First-principles data

| Compound | Symmetry | Functional | Remark | Result |
|---|---|---|---|---|
| Al₃Ga₄InMn₄ | Imm2 | PBEsol | - | ΔE_mix vs. Amm2 MnGaAl and Amm2 MnGaIn 13.41 meV/atom; ν_VRH 0.230; speed of sound (longitudinal, polycrystalline) 5.806 km s⁻¹; S-wave velocity of the polycrystalline material 3.438 km s⁻¹; Debye temperature (elastic) 450.1 K |
| AlGa₂InMn₂ | Amm2 | HSE06 | doubtful | ΔE_mix vs. Amm2 MnGaAl and Amm2 MnGaIn 19.57 meV/atom |